Formula; Symmetry; Case; Functional; Remark; Result
marcasite-type iron diselenide; -; neutral V_Fe center, calculated in a cell of 24 atoms; optB86b-vdW; doubtful: the moment doesn't fit the electron count, so bands are partly filled on this k-mesh; "net spin moment of the cell 0.630 μB; largest spin moment on one atom 0.176 μB"
S1 Se1 Ti1; -; As_S center in a sheet, 14.3% As-doped; PBE; -; work function 5.70 eV
CuPt-ordered Ga0.5Al0.5As; R3m, No. 160; (11-20)-oriented surface, 4.0 Å thick layer; HSE06@PBE; -; ionization energy 5.82 eV
tetragonal ordered Cd0.5Hg0.5S; P-4m2, No. 115; Ga_Cd center, 1 out of 8; r2SCAN; -; "calculated widest gap near the Fermi level 0.573 eV; calculated gap between filled and empty levels 0.000 eV"
rhombohedral Bi1 Ge1 Sb1 Te4; R3m, No. 160; two-dimensional structure, 1 layer thick; rev-vdW-DF2; -; "mean distance to the nearest neighbour 2.994 Å; height between the outermost atoms 11.23 Å; lattice constant a 4.268 Å"
Si2GeSn; R3m; Bi substituting for Sn, 1 in 7; PBEsol; -; substitution energy 1.00 eV
triclinic ordered Sn0.25Si0.25Ge0.5O2; P-1, No. 2; -; PBE; -; electron effective mass 0.24 electron masses
cubic Ca1 Mg3; Fm-3m, No. 225; -; r2SCAN; -; lattice constant a 7.454 Å
MoSTe; R3m; sheet, 2 layers; PBE+D3(BJ); doubtful; electron affinity 3.28 eV
tungsten(IV) selenide; -; neutral V_Se center in a sheet, supercell of 36 atoms, under selenium-rich conditions; PBE; -; formation energy 2.68 eV
rhombohedral B2 Mn1 O6 V1; R-3, No. 148; Sb_V center, 1 out of 4; PBE; -; "net spin moment of the cell 24 μB; largest spin moment on one atom 4.086 μB"
tetragonal ordered Hf0.5Zr0.5O2; I4_1/a, No. 88; (1 1 0)-oriented surface, 3.6 Å thick layer; TPSS; -; electron affinity 2.25 eV
orthorhombic Cu1 Ni1 Zn2; Pmmm, No. 47; -; PBEsol; -; "lattice constant a 2.638 Å; lattice constant b 3.404 Å; lattice constant c 5.292 Å; density 8.840 g/cm³; mean distance to the nearest neighbour 2.518 Å; shortest distance between two atoms 2.509 Å"
trigonal Cd5 Hg1 S5 Se1; P31m, No. 157; -; PBEsol; -; "shear modulus (Hill average) 16.66 GPa; Young's modulus (Hill average) 45.69 GPa; elastic constant C11 82.89 GPa; elastic constant C12 50.86 GPa"
diamond cubic Si; Fd-3m; (111) surface, 15.7 Å film, hydrogen-capped; PBEsol; -; "distance between the film's outermost nuclei other than H 13.28 Å; shortest distance between two atoms other than H 2.346 Å"
orthorhombic Hg1 La2 Pb1 Si2; Imm2, No. 44; -; rev-vdW-DF2; doubtful: it includes the strain energy of another functional's geometry; formation energy -0.42 eV per atom